Calculated properties

At the RPBE//rev-vdW-DF2 level, the reaction CoH(PF3)3* → CoH(PF3)2* + PF3* on Si-terminated CoSi2(111) (remark: this method puts whole depositions too far uphill) shows a reaction energy (each species adsorbed separately) of -0.91 eV. According to rev-vdW-DF2, splitting of chemisorbed CH3NH into adsorbed CH3N and a hydrogen adatom on Si-terminated Mo3Si(110) (remark: not checked against measurements) has a reaction energy (each species adsorbed separately) of 0.31 eV. According to PBE0-D3(BJ) on r2SCAN+rVV10 geometries, the reaction Si-H + HF → Si-F + H2 of one molecule with one Si-H bond in non-crystalline SiC hydrogenated to 42 at.% H (cell formula Si40C44H60) (at one 1.51 Å bond picked as typical, with the attacked Si bonded to 1 H and 3 C, and the leaving H to 1 Si) (remark: the same calculation in r2SCAN+rVV10 missed its lab check on reaction energies; the glass is a bond-switching model) has a reaction energy (from the free gas and the empty glass, with the by-product removed to the gas, negative if favourable) of -1.16 eV. At the RPBE//rev-vdW-DF2 level, the reaction AlHI* → AlH* + I* on Al/Sc-terminated Al3Sc(111) (remark: this method puts whole depositions too far uphill) shows a reaction energy (each species adsorbed separately) of 0.03 eV. According to RPBE//rev-vdW-DF2, the elementary step AlF2I* → AlFI* + F* at the Al/Rh-terminated (110) surface of RhAl (remark: this method puts whole depositions too far uphill; a pose with a barely broken bond is lower) has a reaction energy (each species adsorbed separately) of 0.40 eV. At the ωB97M-V//r2SCAN+rVV10 level, the reaction OH* + EtSH → SEt* + H2O (EtSH = ethanethiol) on methylated amorphous SiO2 as a model for SiOCH, with 2.8 Si–CH3 nm⁻² and 1.4 OH nm⁻² (1.45 nm² cell) (remark: not checked against measurements; one patch of a glass that a learned potential made; the slab may have a lower form) shows a reaction energy (from the separated reactants to the adsorbed products) of 0.03 eV, a reaction energy (from the separated reactants to the separated products) of 0.36 eV and a desorption energy of the gaseous product of 0.33 eV. According to r2SCAN on r2SCAN+rVV10 geometries, the reaction Al-O + HBr → Al-Br + H-O of one molecule with one Al-O bond in Al2O3 (amorphous) (at one 1.74 Å bond picked as typical, with the attacked Al bonded to 4 O, and the leaving O to 3 Al at angles of 114° and 116° to the bond) (remark: the same calculation in r2SCAN+rVV10 missed its lab check on reaction energies; a learned potential made the glass; other bonds change too; the search is unsure in glasses with a metal; the attacked bond doesn't fully break) has a reaction energy (from the free gas and the empty glass, negative if favourable) of 1.54 eV. At the rev-vdW-DF2 on r2SCAN+rVV10 geometries level, the reaction Al-N + NH3 → Al-NH2 + H-N of one molecule with one Al-N bond in AlN (amorphous) (at one 2.06 Å bond picked for a low transition state, with the attacked Al bonded to 5 N, and the leaving N to 4 Al at angles of 99°, 116° and 137° to the bond) (remark: the same calculation in r2SCAN+rVV10 missed its lab check on reaction energies; a learned potential made the glass; other bonds change too; the search is unsure in glasses with a metal) shows a reaction energy (from the free gas and the empty glass, negative if favourable) of 0.58 eV. At the ωB97M-V//r2SCAN+rVV10 level, the reaction [C4H11N]* + HfCl4 → [C4H11N]·HfCl4* at a full inhibitor layer of butylamine (bound by BuNH2 → C4H11N*; 1.7 per nm²) on amorphous Si3N4 surface with 4.3 NH2 nm⁻² and 4.3 NH nm⁻² (1.16 nm² cell) (remark: not checked against measurements; its edge-sharing tetrahedra may be unusually reactive; one patch of a glass that a learned potential made; the reference layer relaxed to a lower form; the slab has a lower form) shows a reaction energy (from the separated reactants to the adsorbed products) of -1.75 eV. According to optB88-vdW//rev-vdW-DF2, the reaction Ir(CH2CHCH2)* + O* → Ir* + CH2CH(CH2)O* on Ir(211) (remark: this method puts whole depositions too far uphill) has a reaction energy (each species adsorbed separately) of 1.23 eV. According to optB88-vdW//rev-vdW-DF2, the reaction Al(N(CH3)2)2Cl* → Al(N(CH3)2)Cl* + N(CH3)2* on Al-terminated θ-CuAl2(001) (remark: this method puts whole depositions too far uphill) has a reaction energy (each species adsorbed separately) of 0.27 eV. According to r2SCAN+rVV10, the reaction HfCl4 → HfCl3* + Cl* on ruthenium (0001) surface with an ordered (2×2) oxygen adlayer in hcp hollows at 1/4 monolayer coverage (1.01 nm² cell) (remark: not checked against measurements) has a reaction energy (from the separated reactants to the adsorbed products, with the surface annealed) of -2.74 eV. At the rev-vdW-DF2 level, the splitting of surface-bound HBr into bromine and hydrogen adatoms on the Si-terminated (021) face of TiSi2 in the C49 structure (a axis shortest, b axis longest) (remark: not checked against measurements) shows a reaction energy (each species adsorbed separately) of -1.75 eV. According to optB88-vdW//rev-vdW-DF2, the reaction CCCCC* → CCC* + C2* on Al/Ir-terminated IrAl(110) (remark: not checked against measurements) has a reaction energy (each species adsorbed separately) of -0.07 eV. At the r2SCAN+rVV10 level, the etch step (*Si)SiBr3 → *SiBr + SiBr2(g) (SiBr2 leaving) on Si(111), with one H on each top Si atom (1.15 nm² cell) (remark: not checked against measurements) shows a reaction energy (to the adsorbed products, before desorption) of 1.46 eV. According to optB88-vdW//rev-vdW-DF2, the elementary step NiI2* → NiI* + I* at the Ni/Si-terminated (111) surface of NiSi (remark: this method puts whole depositions too far uphill) has a reaction energy (each species adsorbed separately) of -0.55 eV. According to rev-vdW-DF2//r2SCAN+rVV10, the reaction SnCl4(g) → SnCl3* + Cl* (dissociative adsorption; the two halves go to neighbouring atoms of two dimers in one row) at whichever two nearby dimer atoms give the lowest path (bare Ge and bare Ge) on clean Ge(001) 2×1 (2.56 nm² cell) (remark: not checked against measurements) has a reaction energy (from the separated reactants to the product) of -2.43 eV. According to PBE0-D3(BJ) on r2SCAN+rVV10 geometries, the reaction Si-H + H2O → Si-OH + H2 of one molecule with one Si-H bond in hydrogenated amorphous silicon carbonitride (SiCN:H) with 39% H (modelled as Si36N22C28H54) (at one 1.49 Å bond picked for a low transition state, with the attacked Si bonded to 1 H, 2 N and 1 C, and the leaving H to 1 Si) (remark: the same calculation in r2SCAN+rVV10 missed its lab check on reaction energies; the glass is a bond-switching model) has a reaction energy (from the free gas and the empty glass, with the by-product removed to the gas, negative if favourable) of -1.00 eV. According to RPBE//r2SCAN+rVV10, the etch step *MoO + *F → MoOF(g) (the Mo is an adatom, and takes F from the terrace) on Mo(110) with 0.9 F/nm² on the terrace (1.12 nm² cell) (remark: not checked against measurements; the open-shell product is less sure) has a reaction energy (to the separated products) of 3.61 eV, a desorption energy of the gaseous product of 4.05 eV and a desorption energy of the gaseous product (from its lowest adsorbed form found) of 4.37 eV. According to RPBE//rev-vdW-DF2, 1,3-CHD* → cyclo[CH2CHCHCHCHCH]* + H* on the Ni(111) surface (chd: 1,3-cyclohexadiene) (remark: not checked against measurements) has a reaction energy (each species adsorbed separately) of -0.35 eV. At the rev-vdW-DF2 level, the reaction Pt(acac)2* → Pt(acac)* + acac* on Si-terminated PtSi(011) (axes b < a < c) (acac: acetylacetonate) (remark: this method puts whole depositions too far uphill) shows a reaction energy (each species adsorbed separately) of -3.31 eV. At the r2SCAN+rVV10//rev-vdW-DF2 level, the reaction AlH(CH3)2I* → Al(CH3)2I* + H* on Al-terminated Al3Ti(110) (remark: this method puts whole depositions too far uphill; a bond is so stretched that an adsorbate may be little more than its pieces; an adsorbate has partly split) shows a reaction energy (each species adsorbed separately) of 0.11 eV. According to optB88-vdW//rev-vdW-DF2, the reaction Rh(acac)3* + O* → Rh(CH3C(O)CHC(CH2)O)(acac)2* + OH* on Rh(111) (acac: acetylacetonate) (remark: this method puts whole depositions too far uphill) has a reaction energy (each species adsorbed separately) of -0.79 eV. At the r2SCAN+rVV10 level, the reaction [C2H5O]* + MoCl5 → Cl* + [C2H5O]MoCl4 at a full inhibitor layer of ethanol (bound by EtOH + OH* → C2H5O* + H2O; 4.7 per nm²) on a-Ta2O5 slab with 4.7 surface OH per nm² (1.27 nm² cell) (remark: not checked against measurements; in the adsorbed product the ligand only bridges to the surface; one patch of a glass that a learned potential made; the slab has a lower form) shows a reaction energy (from the separated reactants to the adsorbed products) of -1.28 eV.